First-principles data

rev-vdW-DF2 predicts that tetragonal MgLaZn2In intermetallic [I-4m2, #119] has an average DOS within approximately ±0.2 eV of the Fermi level of 0.606 states/eV per atom.
HSE06 gives the (11-20) surface of trigonal zirconium niobium tungsten nitride (ZrNb2WN4) [P3m1, #156] (5.9 Å film) a work function Φ of 3.79 eV.
HSE06 predicts that Ta2NbWSe8 [Pmm2] has an average DOS within approximately ±0.4 eV of the Fermi level of 0.407 states/eV per atom.
r2SCAN predicts that tetragonal LaRh2SbAs(100) [P4/nmm, #129] (4.4 Å film) has a surface energy σ of 0.96 J m⁻².
LDA gives the neutral indium self-interstitial (In_i) in hexagonal Ca2RhIn3 intermetallic [P6_3/mmc, #194] (36-atom cell) an average DOS within approximately ±0.4 eV of the Fermi level of 0.456 states/eV per atom.
HSE06 gives the (10-10) surface of rhombohedral MgAu4CuAl2 intermetallic [R-3m, #166] (5.1 Å film) a calculated band gap of 0.00 eV.
r2SCAN predicts that the (10-10) surface of Ca3AgGa3Sn2 [P-62m] (18.8 Å film) has a work function Φ of 3.21 eV.
r2SCAN gives a neutral hafnium vacancy (V_Hf) in rhombohedral hafnium zirconium carbide (Hf2Zr5C7) [R-3m, #166] (42-atom cell) an average DOS within approximately ±0.4 eV of the Fermi level of 0.257 states/eV per atom.